Task: estimate the r²SCAN result for a neutral O-site vacancy (site 2 of 4) in LuScTa2O8 (space group C2) (24-atom host supercell, chemical potentials taken from the elemental phases).
Answer: formation energy 6.16 eV

Q: What does PBE give for a freestanding sheet of GeSe (germanium(II) selenide)?
A: The ionisation energy is 4.52 eV.

Task: estimate the PW91 result for the Co4HfZrSi4(010) surface (space group C2/m) (3.7 Å thin film).
Answer: vacuum work function 4.61 eV

Task: estimate the LDA result for the fcc copper(110) surface (6.2 Å thin film).
Answer: density of electronic states g(E) within roughly 0.2 eV on either side of the Fermi level 0.270 states/eV per atom

Q: What does PBE give for Ti substituting for In in ScInN2 (space group P3m1) (doped with 16.7% titanium)?
A: The calculated largest gap near EF is 1.542 eV and the calculated energy gap between occupied and unoccupied states is 0.000 eV.

Task: estimate the LDA result for SnSi2 (space group Imm2) (remark: doubtful: it includes the strain energy of another functional's geometry).
Answer: E_form 0.12 eV atom⁻¹

Q: What does r²SCAN+rVV10 give for a neutral Sb-site vacancy (site 1 of 2) in a sheet of GeSb2Se4 (28-atom simulation cell) (remark: doubtful)?
A: The vacuum work function is 5.53 eV.

Q: What does PW91 give for Y2Zr2O7 (space group Fd-3m)?
A: The calculated Eg is 2.90 eV.